Computed values

We ran DFT-r2SCAN on a substitutional Al impurity at the Si site (Al_Si) in orthorhombic nickel monosilicide (Pnma, no. 62) (MnP-type, supercell with 96 lattice sites) and found that its middle principal value of the elastic dipole tensor is 1.5 eV and its highest principal value of the elastic dipole tensor is 2.1 eV.